First-principles data

Yb4Sb2O [I4/mmm, #139] was studied in r²SCAN+rVV10, where its magnetic moment equals 0.00 Bohr magnetons per atom.
Within rev-vdW-DF2, BaTeI [C2/m, #12] is found to have a magnetic moment of 0.00 Bohr magnetons per atom.
Within r2SCAN, Ac2YGdO6 [P21/c, #14] (remark: the magnetic order is undecided) is found to have a magnetic moment of 0.70 Bohr magnetons per atom.
KBaScB2O6 [R3m, #160] was studied in PBEsol, where its magnetic moment equals 0.00 Bohr magnetons per atom.